With r²SCAN on HSE06 geometries, we obtain for F_O-Fᵢ in InGaZnO₄ (indium gallium zinc oxide) (P2/m) (Ga and Zn ordered in rows, charge +2, spin 1, on the O site with 2 Ga and 2 Zn at a mean 1.99 Å, about C1 symmetry, nucleus: O with 1 Ga at 1.82 Å and 2 Zn at 2.10 to 2.13 Å, 5.79 Å from the atom with the most spin) (remark: the defect's images may have set the spin's place; in a test radical the isotropic part was over 25% off the all-electron value) an isotropic ¹⁷O hyperfine coupling a of -35.4 MHz and an axial ¹⁷O hyperfine coupling b (A∥ = a + 2b) of -35.7 MHz.